First-principles data

Ca2MgS3 (P-3m1), calculated at 600 K by r²SCAN -> median mean free path (MFP) of heat-conducting phonons 6.8 nm, thermal-conductivity-weighted median phonon group velocity 3.3 km s⁻¹, median phonon scattering time for heat-carrying modes 2.0 ps
Ba2CaTe3 (P-3m1), calculated at 600 K by r2SCAN+rVV10 -> median mean free path (MFP) of heat-conducting phonons 11 nm, thermal-conductivity-weighted median phonon group velocity 1.6 km s⁻¹, median phonon scattering time for heat-carrying modes 6.4 ps
As2Co2O8Sr (R-3), calculated at 300 K by r2SCAN+U -> median mean free path (MFP) of heat-conducting phonons 1.2 nm, thermal-conductivity-weighted median phonon group velocity 1.8 km s⁻¹, median phonon scattering time for heat-carrying modes 0.75 ps
AlMgO5P (P2_1/c), calculated at 300 K by r²SCAN -> median mean free path (MFP) of heat-conducting phonons 67 nm, thermal-conductivity-weighted median phonon group velocity 3.8 km s⁻¹, median phonon scattering time for heat-carrying modes 14 ps